Simulation summary

amorphous In-Ga-Zn oxide (In:Ga:Zn = 1:3:2), H atom (neighbours Ga at 1.82 Å (which has 4 O), In at 2.10 Å (5 O); nearest O at 2.35 and 2.55 Å) at interstitial H (charge -1; as H on metal; nearest metals Ga at 1.8 Å, In at 2.1 Å, Ga at 2.5 Å, Zn at 2.6 Å and Ga at 2.6 Å)
functional: r2SCAN meta-GGA
remark: such values missed their lab check, which had only other elements; a learned potential made the glass; usually not the lowest form at this charge
²H quadrupolar coupling constant (C_Q): 0.023 MHz
quadrupole asymmetry parameter η: 0.80

amorphous In-Ga-Zn oxide (In:Ga:Zn = 3:2:1), H atom (of a hydroxyl; nearest O at 0.979 and 2.13 Å; its O has In at 2.16 Å (which has 6 O), In at 2.30 Å (5 O), In at 2.37 Å (6 O)) at interstitial H (charge +1; as a hydroxyl; nearest metals In at 2.5 Å, In at 2.5 Å, In at 2.6 Å, In at 3.1 Å and Ga at 3.3 Å)
functional: HSE06 on r2SCAN geometries
remark: such values missed their lab check, which had only other elements; a learned potential made the glass
²H quadrupolar coupling constant (C_Q): 0.259 MHz
quadrupole asymmetry parameter η: 0.06

amorphous In-Zn mixed oxide with a molar In-to-Zn ratio of 1:5, H atom (neighbours Zn at 1.71 Å (which has 3 O), In at 1.87 Å (4 O); nearest O at 2.49 and 2.50 Å) at interstitial H (charge -1; as H on metal; nearest metals Zn at 1.7 Å, In at 1.9 Å, Zn at 2.7 Å, Zn at 2.8 Å and Zn at 3.0 Å)
functional: r2SCAN meta-GGA
remark: such values missed their lab check, which had only other elements; a learned potential made the glass; usually not the lowest form at this charge; includes a lasting rearrangement of the glass
²H quadrupolar coupling constant (C_Q): 0.061 MHz
quadrupole asymmetry parameter η: 0.26

amorphous InGaZnO4 (a-InGaZnO4), H atom (neighbours Zn at 1.66 Å (which has 3 O), Ga at 1.71 Å (3 O); nearest O at 2.44 and 2.48 Å) at an O vacancy with one H 2.4 Å away (charge -1; as H on metal; the missing O was bonded to 3 In and 1 Ga; the metals nearest to the vacant site are Ga at 1.4 Å, In at 1.9 Å, In at 2.1 Å, In at 2.5 Å and Ga at 3.4 Å)
functional: HSE06 on r2SCAN geometries
remark: such values missed their lab check, which had only other elements; a learned potential made the glass; it may ionize in a larger cell; metals trap two of the electrons, and in HSE06 such forms are almost never as stable as charge +1
²H quadrupolar coupling constant (C_Q): 0.091 MHz
quadrupole asymmetry parameter η: 0.06